Computed values

## InCuSb (F-43m)
DFT-PBEsol results
computed energy band gap: 0.0 eV

## MgLiAgTiSe4 (I-4, No. 82)
HISS results
computed energy band gap: 2.6 eV